DFT results

wurtzite GaN with Ca on 8.33% of the cation sites and Zr on 8.33% of the cation sites, (0001) film at +2% biaxial strain, one quasi-random Ga40Ca4Zr4N48 cell, uniform polarization reversal through the layered hexagonal structure; r²SCAN+rVV10 (remark: not checked against measurements); ferroelectric switching energy barrier 343.4 meV per formula unit; end-point energy difference of the switching path (final minus initial) at fixed dopant arrangement 10.5 meV per formula unit; P$_s$ = ΔP/2 along the c axis 114.4 μC/cm²
wurtzite BeO, stress-free, lowest unconstrained path found for polarization reversal in 48 formula units; HSE06 on r²SCAN+rVV10 geometries (remark: not checked against measurements); ferroelectric switching energy barrier 56.6 meV per formula unit
polar orthorhombic HfO$_2$ (space group Pca2_1) with 6.25% of the cations replaced by Sr and 12.5% by Ta, no applied stress, one quasirandom Hf$_{26}$Ta$_4$Sr$_2$O$_{64}$ supercell, single-domain homogeneous reversal, Pbcm-mediated, O crossing from one side of the cation planes to the other; DFT (r2SCAN) (remark: not checked against measurements); ferroelectric switching energy barrier 161.0 meV per formula unit; end-point energy difference of the switching path (final minus initial) at fixed dopant arrangement -0.1 meV per formula unit; P$_s$ = ΔP/2 along the c axis 74.2 μC/cm²
o-ZrO$_2$ (Pca2₁, polar), film orientation (011), -3% biaxial strain, lowest unconstrained path located for switching 32 formula units; HSE06 on r²SCAN+rVV10 geometries (remark: not checked against measurements; the path passes a structure below both polar states); ferroelectric switching energy barrier 8.9 meV per formula unit
wurtzite-type AlN containing O at 6.25% of anion sites and charge-balancing cation vacancies at 2.08% of cation sites, (0001) film at +1% biaxial strain, Al47N45O3 cell, uniform polarization reversal through the layered hexagonal structure; r²SCAN+rVV10 (remark: not checked against measurements); ferroelectric switching energy barrier 330.2 meV per formula unit; end-point energy difference of the switching path (final minus initial) at fixed dopant arrangement 0.0 meV per formula unit
wurtzite GaN co-doped with Li (4.17% of cation sites) and P (4.17% of cation sites), zero stress, one Ga$_{44}$Li$_2$P$_2$N$_{48}$ SQS supercell, coherent switching path through the planar layered-hexagonal structure; DFT (PBEsol) (remark: not checked against measurements); ferroelectric switching energy barrier 434.6 meV per formula unit; end-point energy difference of the switching path (final minus initial) at fixed dopant arrangement 2.3 meV per formula unit; P$_s$ = ΔP/2 along the c axis 135.1 μC/cm²
scandium-doped HfO$_2$ in the polar Pca2_1 phase, Sc on 6.25% of cation sites with compensating V_O on 1.56% of O sites, (111) layer, 0% biaxial strain, one quasi-random Hf$_{30}$Sc$_2$O$_{63}$ structure, lowest polarization-inversion path found with no constraint on the path, 32 formula units; DFT (r2SCAN) (remark: not checked against measurements); ferroelectric switching energy barrier 42.6 meV per formula unit
wurtzite AlN co-doped with In (4.17% of cation sites) and Lu (4.17% of cation sites), zero stress, one Al$_{44}$In$_2$Lu$_2$N$_{48}$ SQS supercell, coherent switching path through the planar layered-hexagonal structure; DFT (PBEsol) (remark: not checked against measurements); ferroelectric switching energy barrier 200.7 meV per formula unit; end-point energy difference of the switching path (final minus initial) at fixed dopant arrangement 2.0 meV per formula unit; P$_s$ = ΔP/2 along the c axis 129.5 μC/cm²
beryllium-doped Hf$_{0.5}$Zr$_{0.5}$O$_2$ in the polar Pca2_1 phase, Be on 3.12% of cation sites with compensating V_O on 1.56% of O sites, (001) film, +2% biaxial strain, Zr$_{16}$Hf$_{15}$BeO$_{63}$ SQS cell, homogeneous polarization switching with polar and spacer layers interchanged; DFT (PBEsol) (remark: not checked against measurements); ferroelectric switching energy barrier 23.0 meV per formula unit; end-point energy difference of the switching path (final minus initial) at fixed dopant arrangement -3.1 meV per formula unit; P$_s$ = ΔP/2 along the c axis 41.1 μC/cm²
Pca2₁ Hf$_{0.5}$Zr$_{0.5}$O$_2$ with 12.5% Y on cation sites and 6.25% F on anion sites, zero stress, one Hf$_{14}$Zr$_{14}$Y$_4$O$_{60}$F$_4$ SQS supercell, coherent switching path through the t-phase; DFT-LDA (remark: not checked against measurements; the tetragonal structure is distorted); ferroelectric switching energy barrier 35.6 meV per formula unit; end-point energy difference of the switching path (final minus initial) at fixed dopant arrangement 1.5 meV per formula unit; P$_s$ = ΔP/2 along the c axis 49.0 μC/cm²
wurtzite AlN with Li on 8.33% of the cation sites and Hf on 16.7% of the cation sites, stress-free, one quasi-random Al36Hf8Li4N48 cell, uniform polarization reversal through the layered hexagonal structure; DFT (r2SCAN) (remark: not checked against measurements); ferroelectric switching energy barrier 113.4 meV per formula unit; end-point energy difference of the switching path (final minus initial) at fixed dopant arrangement 3.4 meV per formula unit; P$_s$ = ΔP/2 along the c axis 120.1 μC/cm²
wurtzite AlN co-doped with Ga (8.33% of cation sites) and Gd (8.33% of cation sites), zero stress, one Al$_{40}$Ga$_4$Gd$_4$N$_{48}$ SQS supercell, coherent switching path through the planar layered-hexagonal structure; DFT-LDA (remark: not checked against measurements); ferroelectric switching energy barrier 225.2 meV per formula unit; end-point energy difference of the switching path (final minus initial) at fixed dopant arrangement 3.4 meV per formula unit
gadolinium-doped Hf$_{0.5}$Zr$_{0.5}$O$_2$ in the polar Pca2_1 phase, Gd on 12.5% of cation sites with compensating V_O on 3.12% of O sites, (111) layer, 0% biaxial strain, one quasi-random Hf$_{14}$Zr$_{14}$Gd$_4$O$_{62}$ structure, lowest polarization-inversion path found with no constraint on the path, 32 formula units; HSE06 on r²SCAN+rVV10 geometries (remark: not checked against measurements); ferroelectric switching energy barrier 61.4 meV per formula unit
zinc-doped ZrO$_2$ in the polar Pca2_1 phase, Zn on 3.12% of cation sites with compensating V_O on 1.56% of O sites, (111) layer, +2% biaxial strain, one quasi-random Zr$_{31}$ZnO$_{63}$ structure, lowest polarization-inversion path found with no constraint on the path, 32 formula units; r²SCAN+rVV10 (remark: not checked against measurements); ferroelectric switching energy barrier 9.9 meV per formula unit
wurtzite GaN co-doped with Mg (16.7% of cation sites) and Hf (16.7% of cation sites), (0001) layer, +2% biaxial strain, one quasi-random Ga$_{32}$Mg$_8$Hf$_8$N$_{48}$ structure, lowest polarization-inversion path found with no constraint on the path, 48 formula units; DFT-LDA (remark: not checked against measurements); ferroelectric switching energy barrier 79.7 meV per formula unit
Pca21 ZrO$_2$ with N replacing 3.12% of the anions and H replacing 3.12% of the anions, zero stress, Zr$_{32}$O$_{60}$N$_2$H$_2$ supercell, homogeneous switching via Pbcm with O atoms crossing the cation planes; DFT (PBEsol) (remark: not checked against measurements); ferroelectric switching energy barrier 138.1 meV per formula unit; end-point energy difference of the switching path (final minus initial) at fixed dopant arrangement 12.2 meV per formula unit; P$_s$ = ΔP/2 along the c axis 65.6 μC/cm²
wurtzite AlN with Mg on 18.8% of the cation sites and compensating vacancies on 6.25% of the N sites, stress-free, one quasi-random Al39Mg9N45 cell, lowest unconstrained path found for polarization reversal in 48 formula units; HSE06 on r²SCAN+rVV10 geometries (remark: not checked against measurements); ferroelectric switching energy barrier 67.8 meV per formula unit
barium-doped Hf$_{0.25}$Zr$_{0.75}$O$_2$ in the polar Pca2_1 phase, Ba on 6.25% of cation sites with compensating V_O on 3.12% of O sites, no applied stress, one quasirandom Zr$_{23}$Hf$_7$Ba$_2$O$_{62}$ supercell, single-domain homogeneous reversal, Pbcm-mediated, O crossing from one side of the cation planes to the other; DFT (PBEsol) (remark: not checked against measurements); ferroelectric switching energy barrier 119.7 meV per formula unit; end-point energy difference of the switching path (final minus initial) at fixed dopant arrangement 0.3 meV per formula unit; P$_s$ = ΔP/2 along the c axis 60.3 μC/cm²
orthorhombic Pca2_1 HfO$_2$:Sr (3.12% of cation sites) with compensating vacancies on 1.56% and additional uncompensated vacancies on 1.56% of the O sites, no applied stress, one quasirandom Hf$_{31}$SrO$_{62}$ supercell, single-domain homogeneous reversal, Pbcm-mediated, O crossing from one side of the cation planes to the other; DFT (PBEsol) (remark: not checked against measurements); ferroelectric switching energy barrier 158.3 meV per formula unit; end-point energy difference of the switching path (final minus initial) at fixed dopant arrangement 7.6 meV per formula unit; P$_s$ = ΔP/2 along the c axis 65.7 μC/cm²
lutetium-doped ZrO$_2$ in the polar Pca2_1 phase, Lu on 6.25% of cation sites with compensating V_O on 1.56% of O sites, (001) film, 0% biaxial strain, Zr$_{30}$Lu$_2$O$_{63}$ SQS cell, homogeneous polarization switching with polar and spacer layers interchanged; DFT (r2SCAN) (remark: not checked against measurements); ferroelectric switching energy barrier 34.2 meV per formula unit; end-point energy difference of the switching path (final minus initial) at fixed dopant arrangement 13.4 meV per formula unit; P$_s$ = ΔP/2 along the c axis 46.6 μC/cm²
thulium-doped HfO$_2$ in the polar Pca2_1 phase, Tm on 12.5% of cation sites with compensating V_O on 3.12% of O sites, zero stress, one Hf$_{28}$Tm$_4$O$_{62}$ SQS supercell, coherent switching path through the t-phase; HSE06 on r²SCAN+rVV10 geometries (remark: not checked against measurements); ferroelectric switching energy barrier 37.4 meV per formula unit
polar orthorhombic HfO$_2$ (space group Pca2_1) with 6.25% of the cations replaced by Mg and 6.25% by W, stress-free boundary conditions, one quasirandom Hf$_{28}$Mg$_2$W$_2$O$_{64}$ simulation cell, whole-cell polarization switching that swaps polar and spacer layers; DFT (r2SCAN) (remark: not checked against measurements); ferroelectric switching energy barrier 41.8 meV per formula unit; end-point energy difference of the switching path (final minus initial) at fixed dopant arrangement 4.3 meV per formula unit; P$_s$ = ΔP/2 along the c axis 51.0 μC/cm²
wurtzite AlN co-doped with Mg (8.33% of cation sites) and Zr (8.33% of cation sites), uniform switching path through layered-hexagonal, (0001) film, ε$_{biax}$ = -3%, one quasirandom Al$_{40}$Mg$_4$Zr$_4$N$_{48}$ cell; DFT (PBEsol) (remark: not checked against measurements); ferroelectric switching energy barrier 519.8 meV per formula unit; end-point energy difference of the switching path (final minus initial) at fixed dopant arrangement 6.7 meV per formula unit; P$_s$ = ΔP/2 along the c axis 139.6 μC/cm²
neodymium-doped HfO$_2$ in the polar Pca2_1 phase, Nd on 6.25% of cation sites with compensating V_O on 1.56% of O sites, (111) layer under equibiaxial strain of 0%, one Hf$_{30}$Nd$_2$O$_{63}$ special quasi-random cell, domain-wall-free switching through Pbcm with oxygen displaced across the cation layers; r²SCAN+rVV10 (remark: not checked against measurements); ferroelectric switching energy barrier 155.1 meV per formula unit; end-point energy difference of the switching path (final minus initial) at fixed dopant arrangement 5.0 meV per formula unit; P$_s$ = ΔP/2 along the c axis 66.5 μC/cm²; out-of-plane spontaneous polarization 38.7 μC/cm²
wz-BeO with a cation-site Zn concentration of 50%, zero stress, one Be$_{24}$Zn$_{24}$O$_{48}$ SQS supercell, coherent switching path through the planar layered-hexagonal structure; DFT (PBEsol) (remark: not checked against measurements); ferroelectric switching energy barrier 241.7 meV per formula unit; end-point energy difference of the switching path (final minus initial) at fixed dopant arrangement 8.0 meV per formula unit
polar orthorhombic (Pca21) Hf0.5Zr0.5O2 with Sr on 6.25% of the cation sites and compensating vacancies on 3.12% of the O sites, (001) film at 0% biaxial strain, one quasi-random Hf15Zr15Sr2O62 cell, uniform polarization reversal with oxygen crossing the cation planes, through Pbcm; DFT (r2SCAN) (remark: not checked against measurements); ferroelectric switching energy barrier 142.0 meV per formula unit; end-point energy difference of the switching path (final minus initial) at fixed dopant arrangement 0.7 meV per formula unit; P$_s$ = ΔP/2 along the c axis 63.6 μC/cm²
wurtzite AlN co-doped with Sr (8.33% of cation sites) and Zr (8.33% of cation sites), zero stress, one Al$_{40}$Sr$_4$Zr$_4$N$_{48}$ SQS supercell, coherent switching path through the planar layered-hexagonal structure; HSE06 on r²SCAN+rVV10 geometries (remark: not checked against measurements); ferroelectric switching energy barrier 256.0 meV per formula unit
o-Hf$_{0.5}$Zr$_{0.5}$O$_2$ (Pca2₁, polar), (011) film, -3% biaxial strain, Hf$_{16}$Zr$_{16}$O$_{64}$ SQS cell, homogeneous polarization switching with polar and spacer layers interchanged; DFT (r2SCAN) (remark: not checked against measurements); ferroelectric switching energy barrier 43.4 meV per formula unit; P$_s$ = ΔP/2 along the c axis 57.3 μC/cm²
wurtzite ZnO co-doped with Na (4.17% of cation sites) and B (4.17% of cation sites), no applied stress, one quasirandom Zn$_{44}$Na$_2$B$_2$O$_{48}$ supercell, lowest-energy route found for polarity inversion of 48 f.u., path unconstrained; DFT (PBEsol) (remark: not checked against measurements); ferroelectric switching energy barrier 50.4 meV per formula unit
carbon-doped polar orthorhombic HfO$_2$ (space group Pca2_1), C on 1.56% of anion sites, compensating V_O on 1.56% of O sites, uniform P → −P switching, polar ↔ spacer layer conversion, unstressed Hf$_{32}$CO$_{62}$ cell; r²SCAN+rVV10 (remark: not checked against measurements; another path to the same state is lower); ferroelectric switching energy barrier 94.4 meV per formula unit
wurtzite AlN with Zn on 16.7% of the cation sites and Ti on 16.7% of the cation sites, (0001) film at -3% biaxial strain, one quasi-random Al32Zn8Ti8N48 cell, uniform polarization reversal through the layered hexagonal structure; HSE06 on r²SCAN+rVV10 geometries (remark: not checked against measurements); ferroelectric switching energy barrier 564.6 meV per formula unit
wz-BeO with a cation-site Mg concentration of 41.7%, zero stress, one Be$_{28}$Mg$_{20}$O$_{48}$ SQS supercell, coherent switching path through the planar layered-hexagonal structure; DFT-LDA (remark: not checked against measurements); ferroelectric switching energy barrier 168.0 meV per formula unit; end-point energy difference of the switching path (final minus initial) at fixed dopant arrangement 0.2 meV per formula unit